Calculated properties

DFT-PBEsol run on Ba₂Al (010) [C2/m], 9.1 Å slab finished: surface energy = 0.3 J/m2
HISS run on Ni₃Sn₂ (101̄1) [R3̄m], 13.2 Å slab (remark: doubtful: it includes the strain energy of another functional's geometry) finished: surface energy = 1.4 J/m2
DFT-PBEsol run on Rh₈Sn (001) [I4/mmm], 5.8 Å slab finished: surface energy = 2.5 J/m2
DFT-r2SCAN run on TaNb₆Ru₇ (110) [C2/m], 8.5 Å slab finished: surface energy = 2.8 J/m2
DFT-r2SCAN run on CsBi₂F₇ (100) [Cmmm], 7.3 Å slab finished: surface energy = 0.3 J/m2
PET-OMAD-S (machine-learned potential) run on HfRuPdGa (100) [I4̄m2], 4.2 Å slab finished: surface energy = 1.7 J/m2
optPBE-vdW run on TiNi₂Cu (100) [Pmmn], 4.2 Å slab (remark: doubtful: it includes the strain energy of another functional's geometry) finished: surface energy = 1.9 J/m2
DFT-r2SCAN run on BaPd₈P₂ (001) [C2/m], 7.5 Å slab finished: surface energy = 1.2 J/m2